At the HSE level, the Ce_Al defect in Al₇BN₈ (Cm) (ordered-alloy cell, site 4b, N coordination number 4, mean interatomic distance to these N atoms 1.90 Å) shows a distance from the Ce atom to its nearest neighbour, N (charge -1) of 2.23 Å, a displacement of the Ce atom from the lattice site (charge -1) of 0.27 Å, a distance from the Ce atom to its nearest neighbour, N (charge -2) of 2.25 Å and a displacement of the Ce atom from the lattice site (charge -2) of 0.27 Å.